Calculated properties

1. scheelite zirconium germanate: AMSET (on r2SCAN's bands) μn (photodiode) 32.8 cm² V⁻¹ s⁻¹, mobility μp of holes in the photodiode material 8.6 cm² V⁻¹ s⁻¹